DFT results

Rb<sub>5</sub>HBr<sub>3</sub>F (Cm) by optPBE-vdW → heat of formation -1.8 eV/atom
Zn<sub>2</sub>Pt<sub>2</sub>Si (P-3m1) by r2SCAN → ρ<sub>0</sub> × λ (∥ c) 14.85 10⁻¹⁶ Ω m²
MoHfSi<sub>2</sub>C<sub>4</sub> (P3m1), -1% (0001) biaxial strain by SOGGA11 → energy relative to the unstrained structure 3.309 meV atom⁻¹, mean in-plane stress σ<sub>∥</sub> (positive = tensile) -4.202 GPa
CuHg2InTe4 (I-42m) by PET-OMAD-S (machine-learned potential) → C<sub>44</sub> 20.59 GPa, VRH Poisson's ratio 0.355, v<sub>L</sub> (polycrystal) 2.983 km s⁻¹, shear sound speed (polycrystalline) 1.415 km s⁻¹, θ<sub>D</sub> from elastic constants 149.1 K